ferroelectric orthorhombic HfO2, Sc-H pair (Sc_Hf–H_i), charge -1, spin 1/2, about C1 symmetry, nucleus: H with 1 O at 1.03 Å, 2 Hf at 2.32 to 2.57 Å and 1 Sc at 2.39 Å, part of the defect and with the most spin | PBEsol on HSE06 geometries (remark: this charge is never the stable one; the electron may be partly the host's own) | A_iso(¹H): 32.6 MHz | ¹H anisotropic hyperfine constant b (A∥ = a + 2b): 17.5 MHz | net spin within the atom's Voronoi cell: 0.230 electrons
ordered Hf0.5Zr0.5O2 (No. 7), Sr-H pair (Sr_Hf–H_i), polar orthorhombic phase, Hf and Zr in alternate (001) planes, charge 0, spin 1/2, about C1 symmetry, nucleus: H with 1 O at 0.97 Å, 1 Zr at 2.42 Å, 1 Hf at 2.43 Å and 1 Sr at 2.81 Å, part of the defect, 3.95 Å from the atom with the most spin | r2SCAN on HSE06 geometries (remark: this charge is never the stable one) | A_iso(¹H): -0.08 MHz | ¹H anisotropic hyperfine constant b (A∥ = a + 2b): 0.89 MHz | net spin within the atom's Voronoi cell: 0.000 electrons